DFT results

| compound | method | remark | energy change on dissociation at 0 K [eV] |
|---|---|---|---|
| removal of one neutral hydrogen atom from MnH(CO)4⁺ in vacuum to leave Mn(CO)4⁺ | ωB97M-V//ωB97X-D3(BJ) | not checked against measurements; far from the other functionals; a ground state's spin is unsure | 1.69 |
| gas-phase dissociation BEt2⁻ → BEt + C2H5⁻ | ωB97M-V//ωB97X-D3(BJ) | not checked against measurements | 3.52 |